Calculated properties

At the DFT-PBEsol level, trigonal Mg₂V₃Mo₆N₁₂ (space group P3̄1m, no. 162) shows a V/N of 9.7 Å^3/atom.
According to r2SCAN+DMFT at 600 K with a fixed double counting, paramagnetic, trigonal V₂Cr₂GaAl (space group P3m1, no. 156) (double counting: fixed, bands: r2scan, kelvin: 600) has a DMFT spectral gap in the paramagnetic state of 0.0 eV, a long-time local moment from DMFT of 1.65 μB and an instantaneous local moment from dynamical mean-field theory of 2.6 μB.